Calculated properties

formula	space group	system	functional	remark	result
beta-Si3N4	P63/m	Ge replacing Si complexed with P replacing Si (Ge_Si–P_Si), charge -1	r2SCAN	such values missed their lab check	initial-state N 1s binding-energy shift from the perfect crystal (one atom 0.9 Å from the defect's centre) -0.05 eV; initial-state N 1s binding-energy shift from the perfect crystal (one atom 1.9 Å from the defect's centre) -0.12 eV; initial-state N 1s binding-energy shift from the perfect crystal (one atom 2.5 Å from the defect's centre, the lower in value of 2 sorts there) -2.88 eV; initial-state N 1s binding-energy shift from the perfect crystal (one atom 2.5 Å from the defect's centre, the higher in value of 2 sorts there) -0.27 eV; initial-state N 1s binding-energy shift from the perfect crystal (one atom 2.6 Å from the defect's centre) -0.35 eV; initial-state Si 2p binding-energy shift from the perfect crystal (mean over 2 atoms 2.6 Å from the defect's centre) -0.44 eV
Si0.5Ge0.5(100)-(2×1), with one H on each dimer atom, after replacing 1.6 H per nm² by Cl	-	1.23 nm² cell	RPBE//r²SCAN+rVV10	one random arrangement of the alloy; r2SCAN+rVV10 missed its lab check on level shifts	shift of the vacuum level from the unmodified surface (against the potential deep in the slab) 0.35 eV
gaseous Si(NHtBu)	-	name: (tert-butylamido)silicon	PBE0-D3(BJ)//ωB97X-D3(BJ)	not checked against measurements; a ground state's spin is unsure; the ion is at best metastable	adiabatic electron affinity 0.15 eV; anion vertical detachment energy 0.39 eV
a-InGaZnO (In:Ga:Zn = 2:1:1)	-	In atom (bonded to 5 O; 2.67 Å from the defect) at an O vacancy holding one H (charge +1; as H on metal; the missing O was bonded to 3 In and 1 Zn; nearest metals In at 1.9 Å, In at 2.5 Å, Zn at 2.6 Å, In at 2.7 Å and In at 3.3 Å)	r2SCAN	such values missed their lab check, which had only other elements; a learned potential made the glass; includes a lasting rearrangement of the glass	quadrupole coupling C_Q of ¹¹⁵In 253 MHz; field-gradient asymmetry η 0.18